Simulation summary

a Rh contact on In2AsP(001) was studied in r2SCAN meta-GGA, where its γ_int equals -0.42 J m⁻².